At the LDA level, HgCdSeTe in P3m1, trigonal shows a minimum optical phonon frequency ω_min at the Γ point (imaginary modes negative) of 21.57 cm⁻¹.